Simulation summary

Compound; Space group; Case; Method; Calculated electronic band gap [eV]
As1 S1 Si1; P-1, no. 2; 2D form, 1 monolayer; HSE03; 2.30